Zn(C2H5)2 on Ir(111) with 4.8 preadsorbed C2H5 per nm², cell cross-section 1.03 nm^2 by r²SCAN+rVV10//rev-vdW-DF2 (remark: the same calculation in rev-vdW-DF2 missed its lab check on clean surfaces; it may split as it lands; an adsorbed state may be short-lived) → change in adsorption energy relative to the clean surface (positive = weaker binding) 1.57 eV
HZO (Pc), substitutional Cr impurity at the Hf site (Cr_Hf), total magnetic moment 3 μB for q = -1 and 4 μB for q = -2 by DD-r²SCAN (remark: from an extrapolated curve; such barriers missed their lab check, and real ones can be far lower) → Eb,n (classical, CC diagram, q = -1 before capture) 0.01 eV
bare Ni(111), ordered monolayer of the phosphonic acid C11H26NO3P (R-PO(OH)2 → RPO3H* + ½ H2, R = 11-aminoundecyl) by rev-vdW-DF2 (remark: not checked against measurements; a small difference, which magnifies errors) → differential reaction energy per molecule from 3.21 to 3.85 molecules/nm² (negative = favorable) -2.0 eV, differential reaction energy per molecule from 3.85 to 4.81 molecules/nm² (negative = favorable) -2.8 eV
Ru(10-10) slab, initially bare, with F surface coverage of 1.1 atoms per square nanometre, 0.92 nm^2 surface supercell by r²SCAN+rVV10 (remark: r2SCAN+rVV10's magnetism here may be an artefact) → ⟨q_Bader⟩ before modification, surface Ru sites taking up 1 added F -0.04 e, mean Bader charge of surface Ru bonded to 1 added F, after modification 0.22 e, mean d(Ru–Ru) of intact back bonds, pre-modification, surface Ru receiving 1 added F 2.627 Å, average length of the unbroken Ru–Ru back bonds after surface modification, for surface Ru atoms with 1 added F attached 2.645 Å